Calculated properties

## rhombohedral CoPtO2 (space group #166)
PBE+U results
remark: doubtful
D(E) averaged from about 0.2 eV below to about 0.2 eV above E_F: 0.141 states/eV per atom

## SmCd (space group Pm-3m), (110) surface, 5.5 Å film
DFT-PBEsol results
D(E) averaged from about 0.2 eV below to about 0.2 eV above E_F: 3.047 states/eV per atom
DOS spin polarization near E_F: 72.88 %
maximum site-projected spin moment: 6.157 Bohr magnetons

## TiP-type HfAs (space group #194), (11-20) surface, 3.8 Å thick
DFT-r2SCAN results
D(E) averaged from about 0.2 eV below to about 0.2 eV above E_F: 0.481 states/eV per atom

## monoclinic molybdenum diphosphide (space group #12), (100) surface, 7.4 Å thick
DFT-PBEsol results
D(E) averaged from about 0.2 eV below to about 0.2 eV above E_F: 0.446 states/eV per atom

## hexagonal ZrHfN2 (space group #187), (11-20) surface, 9.5 Å thick
DFT-r2SCAN results
D(E) averaged from about 0.2 eV below to about 0.2 eV above E_F: 0.458 states/eV per atom

## TiPtNiAl3 (space group Amm2), (010) surface, 7.8 Å film
DFT-PBE results
D(E) averaged from about 0.2 eV below to about 0.2 eV above E_F: 0.611 states/eV per atom

## TaW2CN2 (space group Amm2), (010) surface, 13.2 Å film
DFT-PBE results
D(E) averaged from about 0.2 eV below to about 0.2 eV above E_F: 0.284 states/eV per atom

## WC-type niobium nitride, (11-20) surface, 5.9 Å thick
DFT-PBEsol results
D(E) averaged from about 0.2 eV below to about 0.2 eV above E_F: 0.606 states/eV per atom

## tantalum pentoxide, (010) thin film, ~13 Å thick, outermost O replaced by Se
DFT-PBEsol results
D(E) averaged from about 0.2 eV below to about 0.2 eV above E_F: 0.377 states/eV per atom

## CaNi2Si2 (space group I4/mmm), (100) surface, 4.0 Å film
DFT (LDA) results
D(E) averaged from about 0.2 eV below to about 0.2 eV above E_F: 0.802 states/eV per atom

## HfVSi4 (space group Amm2), (010) surface, 3.6 Å film
DFT-PBE results
D(E) averaged from about 0.2 eV below to about 0.2 eV above E_F: 1.242 states/eV per atom

## LaIrP (space group I41md), (110) surface, 4.4 Å film
optB88-vdW results
D(E) averaged from about 0.2 eV below to about 0.2 eV above E_F: 0.580 states/eV per atom

## full-Heusler GaZrCo2
DFT-PBEsol results
D(E) averaged from about 0.2 eV below to about 0.2 eV above E_F: 0.484 states/eV per atom
Fermi-surface average of v_F: 3.157 10⁵ m/s
DOS spin polarization near E_F: 61.40 %
maximum site-projected spin moment: 0.560 Bohr magnetons

## tetragonal Fe2KAs2 (space group #139), (101) surface, 3.6 Å thick
DFT-PBE results
D(E) averaged from about 0.2 eV below to about 0.2 eV above E_F: 0.625 states/eV per atom
DOS spin polarization near E_F: -72.78 %
maximum site-projected spin moment: 2.137 Bohr magnetons

## VWN2 (space group Imm2), (100) surface, 9.8 Å film
r2SCAN+SOC results
D(E) averaged from about 0.2 eV below to about 0.2 eV above E_F: 0.416 states/eV per atom

## rhombohedral TaTiC2 (space group #166), (11-20) surface, 7.7 Å thick
DFT-PBE results
D(E) averaged from about 0.2 eV below to about 0.2 eV above E_F: 0.356 states/eV per atom